[strained cells' stresses (r2SCAN)] Y6WO12 [R-3]: P-wave modulus (AMSET input) = 253 GPa